First-principles data

compound	symmetry	method	result
monoclinic intermetallic MgTi2Pd8	C2/m	r2SCAN	magnitude of the Ti quadrupole coupling constant 5.13 MHz; highest zero-field quadrupole resonance frequency of the Ti nuclei 1.09 MHz
monoclinic Zn2AlAsO6	C2/c	r2SCAN	magnitude of the Al quadrupole coupling constant 6.61 MHz; highest zero-field quadrupole resonance frequency of the Al nuclei 1.98 MHz; As-site Vzz 3.73 ×10²¹ V/m²; quadrupole asymmetry parameter for arsenic 0.97; magnitude of the As quadrupole coupling constant 28.0 MHz; highest zero-field quadrupole resonance frequency of the As nuclei 16.0 MHz